First-principles data

With RPBE//rev-vdW-DF2, we obtain for the reaction Ru(acac)2(CO)2* → Ru(acac)2(CO)* + CO* on Ru(10-15) precovered with 5.9 NH per nm² (1.69 nm² cell, acac: acetylacetonate) (remark: the layer rearranges into a higher form than its reference, and a lower one may exist; the search may have missed a lower arrangement of the layer; the barrier may be far too high, as the top wasn't joined to the reactant; no saddle, as the path falls straight to the products; the reactant is unbound in this method, so this means little) an energy barrier of the proposed pathway from the adsorbed reactant of 0.89 eV.

With r2SCAN+rVV10//rev-vdW-DF2, we obtain for the reaction O3* → O2* + O* on Ni(111) (remark: the same calculation in rev-vdW-DF2 missed its lab check; a stray imaginary mode, so a lower structure may lie near; it probably has a faster way to split; no saddle, as the path falls straight to the products; further bonds break past the saddle) an energy barrier of the proposed pathway from the adsorbed reactant of 0.00 eV.

Calculations on the reaction MoO2(acac)2* → MoO2(acac)* + acac* on Mo(321) (acac: acetylacetonate) with r2SCAN+rVV10//rev-vdW-DF2 (remark: the same calculation in rev-vdW-DF2 missed its lab check; the barrier may be far too high, as the path may not begin at the reactant's lowest pose; no saddle, as the path falls straight to the products) yield an energy barrier of the proposed pathway from the adsorbed reactant of 0.55 eV and a highest energy on the proposed pathway, relative to the vapor-phase reactant of -7.46 eV.

With optB88-vdW//rev-vdW-DF2, we obtain for the reaction O2* → 2 O* on Si/Ti-terminated C54-TiSi2(131) (axes a < b < c) (remark: the same calculation in rev-vdW-DF2 missed its lab check; it probably has a faster way to split; no saddle, as the path falls straight to the products; the top lies below the separated reactants or products) an energy barrier of the proposed pathway from the adsorbed reactant of -0.06 eV and a highest energy on the proposed pathway, relative to the vapor-phase reactant of -3.34 eV.

With r2SCAN+rVV10//rev-vdW-DF2, we obtain for the decomposition step of surface-bound cyclic CH(O)CH2CH2CHCHCH2CH2CH to cyclic C(O)CH2CH2CHCHCH2CH2CH plus adsorbed H on Pt(111) (remark: the same calculation in rev-vdW-DF2 missed its lab check; the barrier may be far too high, as the top wasn't joined to the reactant; no saddle, as the path falls straight to the products) an energy barrier of the proposed pathway from the adsorbed reactant of 0.25 eV.

Calculations on the reaction Ru(C6H6)(chd)* → Ru(C6H6)* + chd* on Al-terminated RuAl(100) precovered with 14.9 Al per nm² (1.61 nm² cell, chd: 1,3-cyclohexadiene) with RPBE//rev-vdW-DF2 (remark: the barrier may be too high, as the path starts above the reactants' lowest state; the layer is metastable; no saddle, and the path may rise further; the reactant is unbound in this method, so this means little) yield an energy barrier of the proposed pathway from the adsorbed reactant of 2.85 eV.

With optB88-vdW//rev-vdW-DF2, we obtain for the ligand dissociation Al(CH3CH(CH2)CH3)2F(ad) → Al(CH3CH(CH2)CH3)F(ad) + CH3CH(CH2)CH3(ad) on NiAl(100) (Al-terminated) (remark: the same calculation in rev-vdW-DF2 missed its lab check; the barrier may be far too high, as the top wasn't joined to the reactant; no saddle, as the path falls straight to the products) an energy barrier of the proposed pathway from the adsorbed reactant of 0.34 eV and a highest energy on the proposed pathway, relative to the vapor-phase reactant of -2.23 eV.

With RPBE//rev-vdW-DF2, we obtain for CF2C(O)CHC(CF3)O* → CF3C(O)CHC(CF)O* + F* on Al/Cu-terminated η2-CuAl(001) (axes b < c < a) (remark: no saddle, as the path falls straight to the products) an energy barrier of the proposed pathway from the adsorbed reactant of 0.14 eV.

With RPBE//rev-vdW-DF2, we obtain for bromine transfer to the surface (MoO2Br2* → MoO2Br* + Br*) on tetragonal MoSi2(112) with Si termination and an initial Br adatom density of 6.5 nm⁻² (surface cell area 1.24 nm²) (remark: the surface itself rearranges; it may split as it lands; the layer has a lower arrangement that the search missed; no saddle, and the path may rise further; the reactant is unbound in this method, so this means little) an energy barrier of the proposed pathway from the adsorbed reactant of 0.67 eV.

With rev-vdW-DF2, we obtain for the reaction Si2H6* → 2 SiH3* on Ni/Si-terminated NiSi(111) precovered with 1.9 Me-amd per nm² (1.54 nm² cell, Me-amd: N,N'-dimethylacetamidinate) (remark: this method missed its lab check on clean surfaces' barriers; an adsorbed state may be short-lived; the search may have missed a lower arrangement of the layer; the barrier may be far too high, as the top wasn't joined to the reactant; getting through the layer probably has a higher barrier; no saddle, as the path falls straight to the products) an energy barrier of the proposed pathway from the adsorbed reactant of 0.44 eV.

Calculations on SiH2I2(a) → SiHI2(a) + H(a) on the Si-terminated (10-12) face of NbSi2 with RPBE//rev-vdW-DF2 (remark: an adsorbate has partly split; the barrier may be far too high, as the top wasn't joined to the reactant; it probably has a faster way to split; no saddle, as the path falls straight to the products; further bonds break past the saddle) yield an energy barrier of the proposed pathway from the adsorbed reactant of 0.31 eV.